Calculated properties

diamond (carbon), V(C)-Si(C) complex, charge -1, spin 1/2, about C2h symmetry, nucleus: C with 4 C at 1.53 to 1.55 Å, 2.46 Å from the atom with the most spin, mean of 4 alike / hybrid DFT (HSE06) / smallest-magnitude principal value of the ¹³C hyperfine tensor 5.83 MHz / ¹³C hyperfine tensor eigenvalue with the second-largest absolute value 5.96 MHz / ¹³C hyperfine tensor eigenvalue with the largest absolute value 12.2 MHz / core-polarization correction to the ¹³C Fermi-contact hyperfine coupling -2.13 MHz
4H-carborundum (space group P6₃mc, hexagonal), Pd(Si) defect, 4H polytype, charge +1, spin 1/2, on the hexagonal site of Si, about C3v symmetry, nucleus: C with 3 Si at 1.88 to 1.90 Å and 1 Pd at 2.02 Å, 3.38 Å from the atom with the most spin, mean of 3 alike / hybrid DFT (HSE06) / smallest-magnitude principal value of the ¹³C hyperfine tensor -1.89 MHz / ¹³C hyperfine tensor eigenvalue with the second-largest absolute value -2.80 MHz / ¹³C hyperfine tensor eigenvalue with the largest absolute value 14.9 MHz / core-polarization correction to the ¹³C Fermi-contact hyperfine coupling -5.16 MHz